Computed values

crystal, space group, system, method, calculated bandgap energy [eV]
HfTiC, "R3m, #160", "(0001) biaxial strain, ε = -1%", PBE, 0.00